Computed values

Hf4Bi2SbP (#164), As-on-Sb substitution, 1 out of 4 by SevenNet-0 (machine-learned potential) => energy of substitution -1.36 eV
W2S3Te, vanadium-on-W substitution (next to 5 S and 1 Te) in a sheet, 1 out of 12 by r2SCAN+rVV10 => energy of substitution -0.26 eV